MgSn2Ge3O6 (Pmm2, orthorhombic) by r2SCAN (remark: doubtful: it includes the strain energy of another functional's geometry) → energy of mixing ΔE_mix (reference states: MgSn5O6 and MgGe5O6, both in space group Pmm2) 26.00 meV/atom